First-principles data

crystal; space group; case; method; surface energy referenced to the bulk and molecular H₂ [J m⁻²]
SnGe; Pmma; (100) surface, 8.6 Å film, hydrogen-capped; DFT (PBEsol); 0.352
hexagonal-diamond Ge; P63/mmc; (10-11) surface, 7.7 Å film, hydrogen-capped; DFT (PBEsol); 0.458